Computed values

crystal & symmetry & case & theory & remark & result \\
\hline
amorphous InGaZnO$_4$ with one O atom replaced by F & - & O site, original bond lengths 1.83 Å (Ga), 1.93 Å (Zn), 1.96 Å (Zn) & HSE06 (relaxed in HSE06) & a learned potential made the glass; not checked against measurements; one site in one model; one of its charges may have a lower form; the ion has left its site, so it's more like an interstitial near a neutral vacancy; includes a lasting rearrangement of the glass & transition level below conduction band (+1/-1) -0.98 eV \\
Ag on N's site in free-standing monolayer h-BN & - & - & r2SCAN+rVV10 & the conduction band edge is a weakly bound state; such values missed their lab check & transition level below conduction band (+2/+1) 6.35 eV; transition level below conduction band (+1/0) 4.19 eV; transition level below conduction band (0/-1) 0.64 eV \\
F on O's site in amorphous Ga-Zn oxide (Ga:Zn = 5:1) & - & at an O site originally bonded to Ga at 1.82 Å, Ga at 1.84 Å, Ga at 1.95 Å & DD-PBE0 & a learned potential made the glass; not checked against measurements; one site in one model; one of its charges may have a lower form; may include the glass's own relaxation; the ion has left its site, so it's more like an interstitial near a neutral vacancy; includes a lasting rearrangement of the glass & transition level below conduction band (+1/-1) 0.23 eV \\
ordered Ge$_{0.25}$Si$_{0.75}$ & #115 & point defect Ir$_\text{Si}$, ordered alloy, 1c site with 4 Si nearest neighbors at an average distance of 2.36 Å & DD-RSH-CAM & spin-orbit coupling matters here, and is left out; less sure for a partly filled d or f shell; a charge may not be stable; this method missed its lab check & transition level below conduction band (0/-1) 0.18 eV \\
amorphous indium gallium zinc oxide (In:Ga:Zn = 1:4:1 in atomic ratio) with interstitial oxygen & - & site hosting a peroxo group at defect charge 0, one O having Ga neighbors at 1.92 and 1.95 Å, its partner Ga at 2.03 Å and Zn at 2.06 Å & DD-PBE0 & a learned potential made the glass; not checked against measurements, and a related check on crystals missed; a single hole may be bound too weakly; one site in one model; includes a lasting rearrangement of the glass & transition level below conduction band (0/-1) 1.28 eV; transition level below conduction band (-1/-2) 2.09 eV; transition level above valence band (-1/-2) 2.07 eV \\
interstitial H in amorphous Sn-Zn oxide (Sn:Zn = 2:1) & - & mean over sites & HISS & a learned potential made the glass; not checked against measurements & transition level below conduction band (+1/-1, counting only the hydride at -1) -0.83 eV \\